DFT results

compound; symmetry; theory; remark; result
calcium palladium gallium germanide Ca₂Pd₄Ga₃Ge; P4̄m2, tetragonal; r2SCAN; -; "single-crystal elastic constant C11 111 GPa; single-crystal elastic constant C12 61.8 GPa; single-crystal elastic constant C13 99.4 GPa; single-crystal elastic constant C33 119 GPa; single-crystal elastic constant C44 30.4 GPa; single-crystal elastic constant C66 7.8 GPa"
LuYSi₂O₇; C2, monoclinic; r2SCAN; -; "single-crystal elastic constant C44 83.9 GPa; single-crystal elastic constant C55 89.9 GPa; single-crystal elastic constant C66 57.3 GPa; single-crystal elastic constant C15 -21.1 GPa; single-crystal elastic constant C25 41.9 GPa; single-crystal elastic constant C35 15.3 GPa"
Au2InGa; P21/m; r2SCAN; -; "single-crystal elastic constant C11 136 GPa; single-crystal elastic constant C12 86.1 GPa; single-crystal elastic constant C13 65.8 GPa; single-crystal elastic constant C22 119 GPa; single-crystal elastic constant C23 85.8 GPa; single-crystal elastic constant C33 100 GPa"
intermetallic Sc₃AuZn₂; P4/mmm, tetragonal; r2SCAN; -; "single-crystal elastic constant C11 132 GPa; single-crystal elastic constant C12 70.7 GPa; single-crystal elastic constant C13 72.3 GPa; single-crystal elastic constant C33 128 GPa; single-crystal elastic constant C44 68.4 GPa; single-crystal elastic constant C66 70.4 GPa"
intermetallic FeNi₄Pt₄; I4/mmm, tetragonal; r2SCAN; -; "single-crystal elastic constant C11 386 GPa; single-crystal elastic constant C12 129 GPa; single-crystal elastic constant C13 184 GPa; single-crystal elastic constant C33 334 GPa; single-crystal elastic constant C44 134 GPa; single-crystal elastic constant C66 67.0 GPa"
uranium platinum germanide UPtGe; Pnma, orthorhombic; r2SCAN; -; "single-crystal elastic constant C44 49.8 GPa; single-crystal elastic constant C55 67.3 GPa; single-crystal elastic constant C66 46.3 GPa"
Ca₂MgAl₂Si₃O₁₂; P1, triclinic; r2SCAN; -; "single-crystal elastic constant C24 6.0 GPa; single-crystal elastic constant C25 -0.2 GPa; single-crystal elastic constant C26 -15.8 GPa; single-crystal elastic constant C34 11.4 GPa; single-crystal elastic constant C35 -11.0 GPa; single-crystal elastic constant C36 -2.0 GPa"
vanadium molybdenum fluoride V₂MoF₈; C2/m, monoclinic; r²SCAN+U; -; single-crystal elastic constant C46 5.5 GPa
intermetallic Y₂AuGa₃; Cm, monoclinic; r2SCAN; -; "single-crystal elastic constant C11 158 GPa; single-crystal elastic constant C12 65.3 GPa; single-crystal elastic constant C13 39.9 GPa; single-crystal elastic constant C22 164 GPa; single-crystal elastic constant C23 64.0 GPa; single-crystal elastic constant C33 158 GPa"
intermetallic Sc₅TiRh₆; Cmmm, orthorhombic; r2SCAN; -; "single-crystal elastic constant C11 226 GPa; single-crystal elastic constant C12 109 GPa; single-crystal elastic constant C13 131 GPa; single-crystal elastic constant C22 224 GPa; single-crystal elastic constant C23 132 GPa; single-crystal elastic constant C33 211 GPa"
germanium monotelluride; Pmmn, orthorhombic; r²SCAN+rVV10; -; "single-crystal elastic constant C11 102 GPa; single-crystal elastic constant C12 -1.7 GPa; single-crystal elastic constant C13 32.9 GPa; single-crystal elastic constant C22 152 GPa; single-crystal elastic constant C23 -11.1 GPa; single-crystal elastic constant C33 52.6 GPa"
indium gallium telluride InGa₂Te₃; C2/m, monoclinic; r²SCAN+rVV10; -; "single-crystal elastic constant C11 28.0 GPa; single-crystal elastic constant C12 17.8 GPa; single-crystal elastic constant C13 10.8 GPa; single-crystal elastic constant C22 71.2 GPa; single-crystal elastic constant C23 8.7 GPa; single-crystal elastic constant C33 58.7 GPa"
half-Heusler HfIrSb; -; r2SCAN; -; "single-crystal elastic constant C11 265 GPa; single-crystal elastic constant C12 121 GPa; single-crystal elastic constant C44 83.3 GPa"
AuSbTe; P2₁/c, monoclinic; r²SCAN+rVV10; -; "single-crystal elastic constant C44 9.6 GPa; single-crystal elastic constant C55 25.0 GPa; single-crystal elastic constant C66 8.3 GPa; single-crystal elastic constant C15 8.3 GPa; single-crystal elastic constant C25 -3.4 GPa; single-crystal elastic constant C35 7.0 GPa"
intermetallic ZrCoNi₂; P4/mmm, tetragonal; r2SCAN; -; "single-crystal elastic constant C11 266 GPa; single-crystal elastic constant C12 138 GPa; single-crystal elastic constant C13 131 GPa; single-crystal elastic constant C33 292 GPa; single-crystal elastic constant C44 114 GPa; single-crystal elastic constant C66 116 GPa"
VSbSe₃; Pnma, orthorhombic; r²SCAN+rVV10; -; "single-crystal elastic constant C44 21.6 GPa; single-crystal elastic constant C55 17.0 GPa; single-crystal elastic constant C66 42.1 GPa"
intermetallic Ca₃Au₂Zn₄; C2/m, monoclinic; r2SCAN; -; "single-crystal elastic constant C11 79.7 GPa; single-crystal elastic constant C12 55.6 GPa; single-crystal elastic constant C13 29.5 GPa; single-crystal elastic constant C22 98.4 GPa; single-crystal elastic constant C23 52.9 GPa; single-crystal elastic constant C33 81.5 GPa"
silver palladium gold oxide AgPd₂AuO₄; P2/m, monoclinic; r2SCAN; -; "single-crystal elastic constant C44 15.6 GPa; single-crystal elastic constant C55 49.8 GPa; single-crystal elastic constant C66 50.9 GPa; single-crystal elastic constant C15 29.2 GPa; single-crystal elastic constant C25 27.5 GPa; single-crystal elastic constant C35 23.6 GPa"
rhodium gallium boride Rh₆Ga₂B; Fm3̄m, cubic; r2SCAN; -; "single-crystal elastic constant C11 322 GPa; single-crystal elastic constant C12 186 GPa; single-crystal elastic constant C44 104 GPa"
MoCo2Zn2; Cmmm; r2SCAN; elastically unstable; "single-crystal elastic constant C11 231 GPa; single-crystal elastic constant C12 112 GPa; single-crystal elastic constant C13 54.8 GPa; single-crystal elastic constant C22 186 GPa; single-crystal elastic constant C23 87.6 GPa; single-crystal elastic constant C33 199 GPa"
CsCl-type ScCd; -; r2SCAN; -; "single-crystal elastic constant C11 94.9 GPa; single-crystal elastic constant C12 62.9 GPa; single-crystal elastic constant C44 63.4 GPa"
PrB₂O₄Cl; P1̄, triclinic; r2SCAN; -; "single-crystal elastic constant C45 3.5 GPa; single-crystal elastic constant C46 1.7 GPa; single-crystal elastic constant C56 -7.7 GPa"
Y4SnPTe2; P2/m; r²SCAN+rVV10; -; "single-crystal elastic constant C11 124 GPa; single-crystal elastic constant C12 35.7 GPa; single-crystal elastic constant C13 46.5 GPa; single-crystal elastic constant C22 123 GPa; single-crystal elastic constant C23 47.4 GPa; single-crystal elastic constant C33 108 GPa"
intermetallic MgWPt₆; P4/mmm, tetragonal; r2SCAN; -; "single-crystal elastic constant C11 344 GPa; single-crystal elastic constant C12 188 GPa; single-crystal elastic constant C13 194 GPa; single-crystal elastic constant C33 335 GPa; single-crystal elastic constant C44 129 GPa; single-crystal elastic constant C66 136 GPa"